First-principles data

r2SCAN+U gives the (001) surface of K2Fe(SO4)2·6H2O (P21/c) (ending in H (out of OH2) over H, OH (out of OH2), 2 O, H, K, SO2H, O, H, FeO2, H, O, SO2H, K, H, 2 O, OH2, H, H, OH2 and 2 O) a surface energy σ of 0.32 J/m2.
r2SCAN predicts that a Fe₆Ge₅(001) slab (C2/m) (Fe termination above 2 Ge) has an electron work function of 4.20 eV.
r2SCAN+rVV10 with HSE06 band edges predicts that S vacancy in AgScP2S6 (P-31c) (in the growth that favours it most) has a ΔHf (EF = E_VBM + Eg/2) of 1.11 eV.
HSE06 gives the (102) surface of Ru2Ge3 (P-4c2) (ending in Ge over Ge and Ge, from the bulk band edges) an ionization energy of 4.40 eV.
r2SCAN with HSE06 band edges gives copper on the cadmium site in SnCdCu₂S₄ (Pmn2₁) (at the allowed chemical potentials that minimize its formation energy) a ΔHf (EF = E_VBM + Eg/2) of 0.36 eV.
HSE06 gives magnesium on the germanium site in chalcopyrite MgGeAs₂ (remark: further charges may be stable) an E_ZPL (electron capture, initial charge -1) of 1.08 eV, a reorganization energy for electron capture by the q = -1 defect of 0.15 eV, a mean phonon energy of the q → q − 1 electron-capture transition with q = -1 of 29 meV, a lower bound on the electron–phonon coupling strength (Huang–Rhys S) for electron capture at defect charge -1 of 5.3, a classical NMP barrier (e⁻ capture, initial charge state -1) of 1.40 eV and a peak emission energy Eem for electron capture at charge -1 (if radiative) of 0.93 eV.
r2SCAN gives the (001) surface of Ba3LaIr2O9 (C2/c) (ending in half a plane of BaO over O) a displacement of surface oxygen atoms away from the middle of the slab of 0.19 Å and a displacement of surface barium atoms away from the middle of the slab of 0.17 Å.
DD-RSH-CAM predicts that lithium on the cadmium site in GaCdSbSe (R3m) has a charge-state transition level (0/1-) referenced to the VBM of 0.03 eV and a charge-state transition level (0/1-) under the CBM of 1.11 eV.
PBE0 predicts that carbon on the nitrogen site paired with carbon on the silicon site in beta-Si₃N₄ has an E_bind (positive means attraction) for (C_N-C_Si)[2+] formed from C_N[1+] + C_Si[1+] of 0.67 eV, an E_bind (positive means attraction) for (C_N-C_Si)[1+] formed from C_N[1+] + C_Si[0] of 0.88 eV, an E_bind (positive means attraction) for (C_N-C_Si)[0] formed from C_N[0] + C_Si[0] of 1.13 eV, an E_bind (positive means attraction) for (C_N-C_Si)[1-] formed from C_N[1-] + C_Si[0] of 0.95 eV and an E_bind (positive means attraction) for (C_N-C_Si)[3-] formed from C_N[1-] + C_Si[2-] of 0.03 eV.
r2SCAN+rVV10 gives a CuAu-I-type GaSb₀.₅As₀.₅(112) slab (Ga₂SbAs termination above Ga₂SbAs) an isotropic part of the surface stress tensor (positive for tension) of 0.6 N/m.
r2SCAN predicts that a D019 Fe₃Ge(10-10) slab (P6₃/mmc) (FeGe termination above 2 Fe) has an electron work function of 4.65 eV.
HSE06 gives oxygen on the phosphorus site paired with zinc on the indium site in InP an E_bind (positive means attraction) for Fermi energy at the valence band edge of 0.77 eV, an E_bind (positive means attraction) for Fermi energy at mid-gap of 0.77 eV, an E_bind (positive means attraction) for Fermi energy at the conduction band edge of 0.56 eV and an E_bind (positive means attraction) for neutral defects of 1.91 eV.
r2SCAN with HSE06 band edges gives fluorine on the oxygen site in ordered Zr₀.₅Ti₀.₅O₂ (P2/c) (Wyckoff position 4g (0.24, 0.08, 0.59), chemical potential limit giving the lowest defect formation energy) (remark: further charges may be stable) a ΔHf (EF = E_VBM + Eg/2) of -1.21 eV.
r2SCAN+rVV10 with HSE06 band edges gives a vacancy on the silicon sublattice in Sr₂Si₂Se₅ (P2₁/c) (site 4e, (x, y, z) = (0.49, 0.02, 0.69), μ limit with the lowest defect E_form) (remark: further charges may be stable) a charge-state +2 formation energy (EF at the VB maximum) of 0.69 eV, a charge-state +1 formation energy (EF at the VB maximum) of 1.45 eV, a charge-state 0 formation energy (EF at the VB maximum) of 2.02 eV, a charge-state -1 formation energy (EF at the VB maximum) of 3.66 eV, a charge-state -2 formation energy (EF at the VB maximum) of 5.40 eV and a charge-state -3 formation energy (EF at the VB maximum) of 7.60 eV.
r2SCAN+rVV10 gives ZrGa₂I₆ (R-3) a Zr–I nearest-neighbor distance of 2.87 Å and a Ga–I nearest-neighbor distance of 3.15 Å.
r2SCAN predicts that an Ag₃Ca₆Ge₅(001) slab (Cm) (Ca termination above Ag and Ag) has an electron work function of 3.26 eV.